We ran r2SCAN+SOC on TiAu2Cu [P4/mmm, no. 123] and found that its net spin moment is 0.20 Bohr magnetons per atom.